Calculated properties

According to r²SCAN, ZnV₅C₂ [Immm] has a V/N of 11.3 Å3/atom.